DFT results

harmonic transition-state theory on rev-vdW-DF2 gives the reaction CO* → C* + O* on Rh(111) precovered with 4.0 CHC per nm² (surface cell area 1.01 nm²) (remark: this method missed its lab check on clean surfaces' barriers; the surface itself rearranges; the barrier may be too high, as the path starts above the reactants' lowest state; the layer rearranges into a higher form than its reference, and a lower one may exist) a log10(k1/s⁻¹), forward step, T = 200 °C of -25.4, a log10(k1/s⁻¹), forward step, T = 300 °C of -18.8 and a log10(k1/s⁻¹), forward step, T = 400 °C of -14.2.
RPBE//rev-vdW-DF2 gives c-[C(CHC)CCHCHCCH(O)]* → CCHCHCC(CHC)CHO* on Ru(10-15) (remark: not checked against measurements) a surface reaction energy ΔE, each adsorbate in its own cell of -0.78 eV.